crystal, space group, case, theory, remark, result
Te4Ti, "P4/mcc, tetragonal", -, r²SCAN, -, C33 66.96 GPa; C44 13.41 GPa; VRH Poisson's ratio 0.202; v_L (polycrystal) 3.130 km/s; transverse elastic wave velocity in the polycrystal 1.912 km/s; elastic Debye temperature θ_D 201.7 K
Cd2Hg2SeTe2S, Cm, -, r²SCAN, -, density ρ 6.581 g/cm³; mean nearest-neighbour (NN) spacing 2.666 Å; a-axis length 30.11 Å; lattice constant b 4.459 Å; cell parameter along the c axis 7.717 Å; interaxial angle β in the conventional cell 104.8 °
Co5Ru2, -, "thin film exposing the (0001) face, about 14 Å thick ({111} on the underlying cubic axes), with Fe for the outermost Ru", HSE06, -, average DOS within approximately ±0.2 eV of the Fermi level 0.389 states/eV per atom; DOS spin polarization near E_F -43.12 %; largest single-site spin moment (m_max) 3.246 μ_B
Na3Ca2TaO6, Fddd, -, HSE06, -, calculated lowest direct bandgap 6.013 eV
WRh4Pt4, I4/mmm, "(001) surface, 7.8 Å film", LDA, doubtful: it includes the strain energy of another functional's geometry, surface formation energy 3.17 J/m^2
AlAsIn3N3, "Pm, monoclinic", "neutral antisite indium on the aluminum sublattice, 32-atom cell, from the pure elements", HSE06, doubtful: it includes the strain energy of another functional's geometry, energy of formation 2.30 eV
Ag4Au5Pt, "P4/mmm, tetragonal", -, HSE06, -, average DOS within approximately ±0.2 eV of the Fermi level 0.278 states/eV per atom
(0001)-oriented Al2Pt3 surface, "P63/mmc, hexagonal", 6.5 Å film, r2SCAN+SOC, -, calculated E_gap 0.00 eV
Co7Ga3, "C2/m, monoclinic", -, SevenNet-l3i5 (machine-learned potential), -, isotropic shear modulus μ (Hill approximation) 53.22 GPa; modulus of elasticity (Hill average) 145.5 GPa; VRH Poisson's ratio 0.367; v_L (polycrystal) 5.352 km/s; transverse elastic wave velocity in the polycrystal 2.452 km/s; elastic Debye temperature θ_D 362.8 K
(11-20)-oriented N3Nb2Ti surface, "P-6m2, hexagonal", 8.7 Å film, r²SCAN, -, work function 4.03 eV
(110)-oriented IrNbTiV surface, "F-43m, cubic", 10.9 Å film, r²SCAN, -, average DOS within approximately ±0.2 eV of the Fermi level 0.860 states/eV per atom
AgKSe, "P4/nmm, tetragonal", -, vdW-DF, -, calculated E_gap 0.63 eV